[HSEsol] lanthanum gold antimonide La₂AuSb₄ (space group P4̄m2, No. 115), neutral Au-site vacancy (V_Au), 28-site supercell: density of states within about 0.4 eV of the Fermi level = 0.343 states/eV per atom
[BEEF-vdW] WRh₂Cu intermetallic, (100) film, ~8 Å thick ({110} of the parent tetragonal lattice), outermost Cu replaced by Co: density of states within about 0.2 eV of the Fermi level = 1.256 states/eV per atom, spin polarisation near the Fermi level = -13.91 %, largest spin moment on one atom = 1.388 μB
[DFT (r2SCAN)] Mn₂Al intermetallic (space group I4/mmm, No. 139), (1 1 0) face, 9.7 Å slab: work function = 4.9 eV
[DFT (LDA)] Hf2Ni2Au (space group P4/mbm), (100) surface, 3.5 Å film: density of states within about 0.2 eV of the Fermi level = 0.875 states/eV per atom
[DFT (r2SCAN)] Mo₂Co₃RhCu₂ intermetallic (space group C222, No. 21): formation energy = 0.1 eV/atom
[DFT-PBEsol] AmOCl (space group P4/nmm, No. 129), (1 0 0) face, 9.9 Å slab: surface energy = 0.8 J/m2
[DFT (r2SCAN)] PuRh₃ intermetallic (space group Pm3̄m, No. 221), (1 1 1) face, 4.5 Å slab: surface energy = 1.9 J/m2
[DFT (r2SCAN)] PtBi₂ intermetallic (space group Pnnm, No. 58), (0 0 1) face, 10.4 Å slab (remark: doubtful): density of states within about 0.2 eV of the Fermi level = 0.461 states/eV per atom
[optB86b-vdW] AuCu₄In intermetallic (space group F4̄3m, No. 216): density of states within about 0.4 eV of the Fermi level = 0.332 states/eV per atom
[HSE03] Al2B4N5As (space group R3), neutral N vacancy (site 2 of 3), 48-atom cell: calculated widest gap near the Fermi level = 1.088 eV, calculated gap between filled and empty levels = 0.573 eV, net spin moment of the cell = 1 μB, largest spin moment on one atom = 0.108 μB
[SevenNet-l3i5+D3(BJ) (machine-learned potential)] SiTe (space group Cmc2₁, No. 36), sheet, 3 monolayers (remark: doubtful): cleavage energy = 0.3 J/m2
[HSE12s] barium copper phosphide Ba₃Cu₄P₄ (space group P3̄m1, No. 164), Sr on the Ba site (Sr_Ba) (site 2 of 2), substituted fraction x = 1/9: density of states within about 0.4 eV of the Fermi level = 0.327 states/eV per atom
[DFT (r2SCAN)] HgZn3Se4 (space group Pmn21), Cl substituting for Se (site 1 of 3), 1 in 16: lattice constant a = 8.193 Å, lattice constant b = 7.076 Å, lattice constant c = 6.770 Å, mean distance from the doped site to its 4 nearest neighbours = 2.674 Å, change in volume per atom = 1.139 %
[rVV10] H3CdSI3 (space group P1): formation energy = -0.5 eV/atom
[HSE06+D3(BJ)] HfTiS₂Se₂ (space group C2/m, No. 12), P on the S site (P_S), substituted fraction x = 1/12: substitution energy = 2.8 eV
[optB88-vdW] scandium titanium platinum nitride ScTi₂PtN (space group I4/mcm, No. 140), (1 0 0) face, 11.4 Å slab: density of states within about 0.2 eV of the Fermi level = 0.649 states/eV per atom
[PBEsol+DMFT] lithium calcium technetium hydride LiCa₂TcH₆ (space group Fm3̄m, No. 225), Fe on the Tc site (Fe_Tc), substituted fraction x = 1/4: largest lasting moment of a d shell in the paramagnet = 0.803 μB, largest instantaneous moment of a d shell = 1.425 μB
[DFT-PBEsol] Ca₂Pt₃CuAl₄ intermetallic (space group P4̄m2, No. 115), neutral Pt-site vacancy (V_Pt) (4-fold site), 30-site supercell (remark: doubtful: it relaxed to a cell whose proportions differ from the given one's by over 8%): density of states within about 0.4 eV of the Fermi level = 0.460 states/eV per atom
[hybrid DFT (HSE06)] LaNi₂Pt₂Ga₆ intermetallic (space group Amm2, No. 38) (remark: doubtful): energy of mixing from LaPt4Ga6 and LaNi4Ga6 in the P-6m2 structure = -2.947 meV/atom
[DFT (r2SCAN)] NbRh intermetallic (space group P4/mmm, No. 123), Sc on the Nb site (Sc_Nb), substituted fraction x = 1/16: density of states within about 0.4 eV of the Fermi level = 0.834 states/eV per atom
[hybrid DFT (HSE06)] YAgSn (space group P63mc), (10-10) surface, 8.1 Å film: density of states within about 0.2 eV of the Fermi level = 0.281 states/eV per atom
[DFT (r2SCAN)] Sc₃Ru₂Ga intermetallic (space group P4/mmm, No. 123): volume = 17 Å³/atom
[DFT-PBEsol] strontium bismuth oxide Sr₄Bi₂O (space group I4mm, No. 107), (1 0 0) face, 12.4 Å slab: calculated band gap = 0.0 eV
[hybrid DFT (HSE06)] Al₃In₂GaP₄As₂ (space group Cm, No. 8): mean distance from In to its 4 nearest neighbours = 2.535 Å, mean distance from Al to its 4 nearest neighbours = 2.418 Å